Computed values

Crystal; Space group; Functional; Formation energy [eV per atom]
YRuZn4; F-43m; MS2; -0.32